| formula | case | theory | remark | C_Q (e²qQ/h) of ¹⁷O [MHz] | quadrupole asymmetry parameter η |
|---|---|---|---|---|---|
| amorphous InGaZnO4 (cooled at 270 K/ps) | O atom (of a hydroxyl; neighbours Ga at 2.05 Å (which has 5 O), Ga at 2.10 Å (5 O), Zn at 2.18 Å (4 O); H at 0.966 Å; 0.97 Å from the defect) at interstitial H (charge -1; as a hydroxyl; nearest metals Ga at 2.5 Å, Ga at 2.6 Å, Zn at 2.6 Å, Ga at 2.8 Å and Zn at 2.9 Å) | LAK on r2SCAN geometries | such values missed their lab check; a learned potential made the glass; it may ionize in a larger cell; metals trap two of the electrons, and in HSE06 such forms are almost never as stable as charge +1 | -7.09 | 0.52 |